Simulation summary

Calculations on SbSiTe3 (R-3) with HSE06 + SOC yield an undoped electrical conductivity over relaxation time along the a axis at 600 K of 0.0067 ×10¹⁸ per Ω m s, an undoped electrical conductivity over relaxation time along the a axis at 900 K of 0.11 ×10¹⁸ per Ω m s, an intrinsic c-axis conductivity normalised by the relaxation time τ at 600 K of 0.0029 ×10¹⁸ per Ω m s and an intrinsic c-axis conductivity normalised by the relaxation time τ at 900 K of 0.052 ×10¹⁸ per Ω m s.

Calculations on Sb2TeS2 (R3m) with r2SCAN + SOC (remark: The undoped crystal's own electrons and holes change the coefficient by 10 μV/K or more up to 10¹⁸ per cm³ at 600 K and up to 10¹⁹ at 900 K, and the second set's often at heavier doping and lower temperature too. Those values hang on the gap, and on giving electrons and holes the same relaxation time. r2SCAN usually makes a gap too narrow. HSE06 gives these bands a gap of 0.70 eV) yield an undoped electrical conductivity over relaxation time along the a axis at 300 K of 0.00017 ×10¹⁸ per Ω m s, an undoped electrical conductivity over relaxation time along the a axis at 600 K of 0.067 ×10¹⁸ per Ω m s, an undoped electrical conductivity over relaxation time along the a axis at 900 K of 0.65 ×10¹⁸ per Ω m s, an intrinsic c-axis conductivity normalised by the relaxation time τ at 300 K of 0.00012 ×10¹⁸ per Ω m s, an intrinsic c-axis conductivity normalised by the relaxation time τ at 600 K of 0.040 ×10¹⁸ per Ω m s and an intrinsic c-axis conductivity normalised by the relaxation time τ at 900 K of 0.34 ×10¹⁸ per Ω m s.

Calculations on BaAg2SnSe4 (I222) with HSE06 + SOC yield an undoped conductivity σ divided by scattering time τ at 600 K of 0.00047 ×10¹⁸ per Ω m s and an undoped conductivity σ divided by scattering time τ at 900 K of 0.015 ×10¹⁸ per Ω m s.

Calculations on BaAg2SiTe3Se (P1) with r2SCAN + SOC (remark: The undoped crystal's own electrons and holes change the coefficient by 10 μV/K or more up to 10¹⁹ per cm³ at 600 K and up to 10¹⁹ at 900 K, and the second set's often at heavier doping and lower temperature too. Those values hang on the gap, and on giving electrons and holes the same relaxation time. r2SCAN usually makes a gap too narrow. HSE06 gives these bands a gap of 0.55 eV) yield a largest principal value of the undoped σ/τ tensor at 300 K of 0.016 ×10¹⁸ per Ω m s, a largest principal value of the undoped σ/τ tensor at 600 K of 0.35 ×10¹⁸ per Ω m s, a largest principal value of the undoped σ/τ tensor at 900 K of 1.2 ×10¹⁸ per Ω m s, a second-largest principal value of intrinsic σ/τ at 300 K of 0.014 ×10¹⁸ per Ω m s, a second-largest principal value of intrinsic σ/τ at 600 K of 0.31 ×10¹⁸ per Ω m s and a second-largest principal value of intrinsic σ/τ at 900 K of 1.1 ×10¹⁸ per Ω m s.

Calculations on PrCuPb (P6_3/mmc) with HSE yield an undoped conductivity σ divided by scattering time τ at 300 K of 160 ×10¹⁸ per Ω m s, an undoped conductivity σ divided by scattering time τ at 600 K of 160 ×10¹⁸ per Ω m s and an undoped conductivity σ divided by scattering time τ at 900 K of 160 ×10¹⁸ per Ω m s.

Calculations on SbTeSe (C2/m) with HSE06 + SOC yield a largest principal value of the undoped σ/τ tensor at 300 K of 0.057 ×10¹⁸ per Ω m s, a largest principal value of the undoped σ/τ tensor at 600 K of 1.4 ×10¹⁸ per Ω m s, a largest principal value of the undoped σ/τ tensor at 900 K of 5.7 ×10¹⁸ per Ω m s, a second-largest principal value of intrinsic σ/τ at 300 K of 0.018 ×10¹⁸ per Ω m s, a second-largest principal value of intrinsic σ/τ at 600 K of 0.40 ×10¹⁸ per Ω m s and a second-largest principal value of intrinsic σ/τ at 900 K of 1.8 ×10¹⁸ per Ω m s.

With r2SCAN + SOC, we obtain for BaLa2TiN4 (Cmcm) (remark: The undoped crystal's own electrons and holes change the coefficient by 10 μV/K or more up to 10¹⁸ per cm³ at 900 K, and the second set's often at heavier doping and lower temperature too. Those values hang on the gap, and on giving electrons and holes the same relaxation time. r2SCAN usually makes a gap too narrow. HSE06 gives these bands a gap of 1.95 eV) an undoped conductivity σ divided by scattering time τ at 900 K of 0.0047 ×10¹⁸ per Ω m s.

Calculations on WSb2O6 (P-1) with r2SCAN + SOC yield a largest principal value of the undoped σ/τ tensor at 900 K of 0.00027 ×10¹⁸ per Ω m s, a second-largest principal value of intrinsic σ/τ at 900 K of 0.00015 ×10¹⁸ per Ω m s and an electrical conductivity divided by relaxation time (undoped, third-best conducting axis, 900 K) of 5.4e-05 ×10¹⁸ per Ω m s.